HISS run on (001)-oriented ZnWO₄ surface [P2₁/c], 10.3 Å film finished: ionisation energy = 9.04 eV
SOGGA run on MgZrAuIn [F-43m] finished: V/N = 19.6 Å³/atom